Simulation summary

Calculations on PtLiSi (platinum lithium silicide) in F-43m with r2SCAN yield a density of electronic states g(E) within roughly 0.2 eV on either side of the Fermi level of 0.420 states/eV per atom and an average Fermi velocity of 8.712 10⁵ m/s.

With WC, we obtain for the Fe-Co-Ni-Pb compound FeCoNiPb in F-43m a density of electronic states g(E) within roughly 0.2 eV on either side of the Fermi level of 1.273 states/eV per atom, an average Fermi velocity of 2.030 10⁵ m/s, a spin polarisation in the vicinity of the Fermi level of -66.39 % and a maximum local spin moment of 3.018 μ_B.

With PBE, we obtain for Zr2Al in I4/mcm (-0.5% biaxial strain in the (001) plane) a density of electronic states g(E) within roughly 0.2 eV on either side of the Fermi level of 1.103 states/eV per atom.

Calculations on RuNi2Si6 (ruthenium nickel silicide) in P-3m1 (+4.5% shear strain between [11-20] and [1-100]) with AM05 yield a density of electronic states g(E) within roughly 0.2 eV on either side of the Fermi level of 0.271 states/eV per atom.

With PBE, we obtain for Co2PdGe in Fm-3m (on the lattice of Co2NiGe) a density of electronic states g(E) within roughly 0.2 eV on either side of the Fermi level of 1.113 states/eV per atom, an average Fermi velocity of 2.728 10⁵ m/s, a spin polarisation in the vicinity of the Fermi level of -58.52 % and a maximum local spin moment of 1.118 μ_B.

Calculations on ZrTi2O (zirconium titanium oxide) in Cmmm (+5.4% shear strain between [001] and [100]) with TPSS yield a density of electronic states g(E) within roughly 0.2 eV on either side of the Fermi level of 0.748 states/eV per atom.

With r2SCAN, we obtain for Sr2PbNbO6 (strontium lead niobium oxide) in P4/mmm (on the lattice of Sr2TiNbO6) a density of electronic states g(E) within roughly 0.2 eV on either side of the Fermi level of 0.209 states/eV per atom.

With AM05, we obtain for the Hf-W compound HfW in P4/mmm (on the lattice of TiW) a density of electronic states g(E) within roughly 0.2 eV on either side of the Fermi level of 0.855 states/eV per atom and an average Fermi velocity of 5.765 10⁵ m/s.

Calculations on MgCd2SnO4 (magnesium cadmium tin oxide) in P3m1 with PBEsol yield a density of electronic states g(E) within roughly 0.2 eV on either side of the Fermi level of 0.094 states/eV per atom.

With PBEsol, we obtain for the Au-Li-Ga compound AuLiGa in F-43m (on the lattice of AuZnGa) a density of electronic states g(E) within roughly 0.2 eV on either side of the Fermi level of 0.430 states/eV per atom, an average Fermi velocity of 8.743 10⁵ m/s, a Hill shear modulus of 4.58 GPa, a Hill-averaged Young's modulus of 13.42 GPa, a second-order elastic constant C11 of 69.20 GPa and a second-order elastic constant C12 of 59.60 GPa.

With LDA, we obtain for α-Zr in P63/mmc a density of electronic states g(E) within roughly 0.2 eV on either side of the Fermi level of 1.032 states/eV per atom and an average Fermi velocity of 3.378 10⁵ m/s.

Calculations on δ-Pd2Al3 in P-3m1 with PBE yield a density of electronic states g(E) within roughly 0.2 eV on either side of the Fermi level of 0.232 states/eV per atom.

Calculations on NaFeNb2O6 (sodium iron niobium oxide) in P4/mmm (at 5 GPa) with r2SCAN (remark: doubtful: the cells may be in different spin or electronic states, so their differences needn't come from the stated change) yield a density of electronic states g(E) within roughly 0.2 eV on either side of the Fermi level of 0.442 states/eV per atom, a spin polarisation in the vicinity of the Fermi level of -67.74 % and a maximum local spin moment of 3.283 μ_B.

Calculations on FeB-type TiSi (+1.5% biaxial strain in the (010) plane) with PBE yield a density of electronic states g(E) within roughly 0.2 eV on either side of the Fermi level of 0.328 states/eV per atom.

Calculations on GeW2 in I4/mmm with revPBE yield a density of electronic states g(E) within roughly 0.2 eV on either side of the Fermi level of 0.843 states/eV per atom and an average Fermi velocity of 3.989 10⁵ m/s.

With PBE, we obtain for ZrTiGeSi3 in C2 a density of electronic states g(E) within roughly 0.2 eV on either side of the Fermi level of 0.362 states/eV per atom.